First-principles data

Calculations on trigonal Pb₄Zn₄Se₇Te (space group P3m1, No. 156) with HSE06 hybrid DFT yield a calculated direct gap Eg,dir of 1.061 eV.

With PET-OMAD-S+D3(BJ) (machine-learned potential), we obtain for rhombohedral Cd₆HgS₇ (space group R3m, No. 160) a Voigt–Reuss–Hill shear modulus of 15.13 GPa, an E_VRH of 42.10 GPa, an elastic constant C11 of 90.77 GPa, an elastic constant C12 of 54.45 GPa, an elastic constant C13 of 49.29 GPa and an elastic constant C33 of 95.78 GPa.